Within transition-state theory on RPBE, Sn/Fe(100) (single adatom) (remark: the same calculation in r2SCAN+rVV10 missed its lab check on barriers; the prefactor is assumed, and may be tenfold off) is found to have a single-path rate of place exchange between adatom and surface atom at 25 °C of 3.1 s⁻¹, a single-path rate of place exchange between adatom and surface atom at 100 °C of 770 s⁻¹, a single-path rate of place exchange between adatom and surface atom at 250 °C of 410000 s⁻¹ and a single-path rate of place exchange between adatom and surface atom at 400 °C of 1.3e+07 s⁻¹.
Within transition-state theory on PBEsol with r2SCAN+rVV10's prefactor, an isolated Mo adatom on Al(111) under 3% biaxial tensile strain (remark: not checked against measurements; functionals disagree on its spin; the prefactor is assumed, and may be tenfold off; only a scale, as the barrier is under 3 kT) is found to have a single-path rate of place exchange between adatom and surface atom at 250 °C of 6.5e+11 s⁻¹ and a single-path rate of place exchange between adatom and surface atom at 400 °C of 1.2e+12 s⁻¹.
In/Cu(110) (single adatom) was studied in transition-state theory on r2SCAN+rVV10 (remark: this method missed its lab check on barriers; the prefactor is assumed, and may be tenfold off), where its single-path rate of place exchange between adatom and surface atom at 25 °C equals 5.7e+06 s⁻¹, its single-path rate of place exchange between adatom and surface atom at 100 °C equals 7e+07 s⁻¹, its single-path rate of place exchange between adatom and surface atom at 250 °C equals 1.2e+09 s⁻¹ and its single-path rate of place exchange between adatom and surface atom at 400 °C equals 6e+09 s⁻¹.
a single Mo adatom on Ta(110) with Mn in a quarter of its top layer was studied in transition-state theory on RPBE with PBEsol's prefactor (remark: not checked against measurements; a lower route may have been missed; the clean slab's structure differs between functionals; the added element's arrangement is assumed; the prefactor is assumed, and may be tenfold off), where its single-path rate of place exchange between adatom and surface atom at 25 °C equals 10 s⁻¹, its single-path rate of place exchange between adatom and surface atom at 100 °C equals 2200 s⁻¹, its single-path rate of place exchange between adatom and surface atom at 250 °C equals 990000 s⁻¹ and its single-path rate of place exchange between adatom and surface atom at 400 °C equals 2.9e+07 s⁻¹.
Within transition-state theory on r2SCAN+rVV10, an isolated Pt adatom on Au(111) under 3% biaxial tensile strain (remark: not checked against measurements; the prefactor is assumed, and may be tenfold off) is found to have a single-path rate of place exchange between adatom and surface atom at 25 °C of 2100 s⁻¹, a single-path rate of place exchange between adatom and surface atom at 100 °C of 140000 s⁻¹, a single-path rate of place exchange between adatom and surface atom at 250 °C of 1.7e+07 s⁻¹ and a single-path rate of place exchange between adatom and surface atom at 400 °C of 2.4e+08 s⁻¹.